compound & space group & case & theory & remark & formation energy E_f [eV] \\
\hline
SrCa₃Pt & Pm-3m & neutral strontium on the platinum site (Sr_Pt), 40-atom host supercell, chemical potentials taken from the elemental phases & hybrid DFT (HSE06) & doubtful: it includes the strain energy of another functional's geometry & 5.18 \\
HfSn₃S₈ & Pm & neutral tin vacancy (V_Sn) (site 1 of 3), 24-atom host supercell, chemical potentials taken from the elemental phases & r2SCAN+D3(BJ) & - & 4.69 \\
In7NP6 & Imm2 & neutral P vacancy (site 3 of 3), 28-atom cell, from the pure elements & r2SCAN+D3(BJ) & - & 2.45 \\
ZrNb3N4 & P-6m2 & neutral Nb vacancy (site 1 of 2), 32-atom cell, from the pure elements & r2SCAN+SOC & - & 3.10 \\
Ca₂Pd₃Sb₄ & I4/mmm & neutral palladium vacancy (V_Pd) (site 2 of 3), 36-atom host supercell, chemical potentials taken from the elemental phases & DFT (r2SCAN) & - & 1.13 \\
KLiSO4 & P63 & neutral O vacancy (2-fold site), 42-atom cell, from the pure elements & SevenNet-0 (machine-learned potential) & - & 3.08 \\
MgZn₃Si₂O₈ & Imm2 & neutral oxygen vacancy (V_O) (next to 1 Mg, 1 Si and 2 Zn), 28-atom host supercell, chemical potentials taken from the elemental phases & vdW-DF-cx & doubtful: it includes the strain energy of another functional's geometry & 5.44 \\
HfTiAl₂ & P4/mmm & neutral titanium on the hafnium site (Ti_Hf), 32-atom host supercell, chemical potentials taken from the elemental phases & PET-OMAD-S (machine-learned potential) & - & -0.01 \\
Fe9Co2Pt & P4/mmm & neutral Pt-on-Fe antisite (next to 4 Co and 10 Fe), 24-atom cell, from the pure elements & DFT-PBEsol & - & 0.07 \\
Sr₂AgCu₃Sb₄ & P-4m2 & neutral copper vacancy (V_Cu) (4-fold site), 30-atom host supercell, chemical potentials taken from the elemental phases & r2SCAN+SOC & doubtful: it includes the strain energy of another functional's geometry & 0.19 \\
BaIrPdO6 & P312 & neutral Ba interstitial, 27-atom cell, from the pure elements & AM05 & doubtful: it includes the strain energy of another functional's geometry & -3.57 \\
In3Ga2Al2As7 & P1 & neutral As-on-Ga antisite (site 2 of 2), 28-atom cell, from the pure elements & PET-MAD-S 1.6 (machine-learned potential) & - & 2.04 \\
Sc₆AlN₇ & C2/m & neutral scandium vacancy (V_Sc) (site 3 of 3), 42-atom host supercell, chemical potentials taken from the elemental phases & DFT-PBEsol & - & 9.40 \\
Cd₂ZnSSe₂ & P3m1 & neutral selenium vacancy (V_Se) (site 2 of 4), 36-atom host supercell, chemical potentials taken from the elemental phases & r2SCAN+D3(BJ)-ATM & - & 2.64 \\
Ir₅GaAl₄ & P4/mmm & neutral iridium on the aluminum site (Ir_Al) (site 2 of 2), 40-atom host supercell, chemical potentials taken from the elemental phases & MACE-MPA-0 (machine-learned potential) & - & 3.52 \\
Sr3VN3 & Cmcm & neutral Sr vacancy (site 1 of 2), 28-atom cell, from the pure elements & DFT (r2SCAN) & - & 2.32 \\